## tarapacaite (potassium chromate(VI)), (0 0 1) surface, K termination above 2 O
r2SCAN results
surface formation energy: 0.27 J m⁻²

## C6H12CaMnO12 [#15], (1 0 -1) surface, H (out of 3 H) termination above 2 H (out of 3 H) and C
r2SCAN+U+rVV10 results
surface formation energy: 0.21 J m⁻²

## CaFePN [#129], (0 0 1) surface, CaN termination above P
r2SCAN results
surface formation energy: 0.87 J m⁻²

## double perovskite Ca2NiWO6, (0 1 0) surface, O termination above O
r2SCAN+U results
surface formation energy: 1.19 J m⁻²

## TbAg2In [Fm-3m], (111) surface, ending in half a plane of In over Ag
r2SCAN results
surface formation energy: 1.28 J m⁻²

## Sc5Ga3 [#193], (0001) surface, a half layer of Sc termination above Sc3Ga3
r2SCAN results
surface formation energy: 1.29 J m⁻²

## La2Pt3CuSi4 [P-4m2], (112) surface, ending in PtSi over La2PtCuSi2
r2SCAN results
surface formation energy: 1.32 J m⁻²

## Cd3Tl2Sb3 [#12], (2 0 -1) surface, Tl termination above Cd
r2SCAN+rVV10 results
surface formation energy: 0.46 J m⁻²

## barium cuprate (BaCuO2) [#63], (1 1 0) surface, Ba termination above O
r2SCAN results
surface formation energy: 0.71 J m⁻²

## InAl2P3 [#9], (0 1 0) surface, InAlP termination above P
r2SCAN results
surface formation energy: 0.89 J m⁻²

## NbRhP [Pnma], (100) surface, ending in Nb over Rh
r2SCAN results
surface formation energy: 2.20 J m⁻²

## EuMoO4F [#14], (0 1 0) surface, O termination above O
r2SCAN results
surface formation energy: 0.46 J m⁻²